At the r2SCAN+rVV10 level, monoclinic LiTl2USe4 (P2/m) shows a U spin moment magnitude (with SOC) of 1.24 μB. According to r2SCAN, tetragonal BaSc4Al5 (P4/mmm) has an absorptive part of the interband relative permittivity at 3 eV of 12 and an absorptive part of the interband relative permittivity at 5 eV of 5.9. According to r2SCAN, La2ScPd4Sb3 (P-4m2) has a mean La Bader volume of 23.4 Å³, a mean Sc Bader volume of 12.6 Å³, a mean Pd Bader volume of 22.7 Å³ and a mean Sb Bader volume of 25.6 Å³. According to r2SCAN, rhombohedral Ti6InC (R-3) has a number of 2p electrons per carbon atom in filled states of 3.4 and a C 2p-band center vs. E_F (occupied states) of -3.79 eV.